According to r2SCAN, ZnMgO$_2$ (No. 129) (8 GPa) has a volume of 9 Å³ per atom.
According to SCAN+rVV10, HgCdMgSeTe$_2$ (No. 1) has a volume of 31 Å³ per atom.